Computed values

Formula & Symmetry & System & Theory & Result \\
\hline
tungsten molybdenum vanadium sulfide W2MoVS8 & Pmm2 & +1% [001] uniaxial strain & vdW-DF-C09 & density of states within about 0.4 eV of the Fermi level 0.238 states/eV per atom \\
barium strontium zirconium oxide BaSrZr2O6 & P4/mmm & (110) biaxial strain, ε = -0.8% & MACE-MPA-0+D3(BJ) (machine-learned potential) & energy relative to the unstrained cell 1.801 meV/atom; mean in-plane stress, positive in tension -2.458 GPa \\
SnSSe & P63mc & in the unit cell of ReSSe & optB88-vdW & density of states within about 0.2 eV of the Fermi level 0.639 states/eV per atom \\
Mg2Zn2S3Se & P3m1 & - & AM05+U & hole mass (harmonic mean over directions) 0.477 m_e \\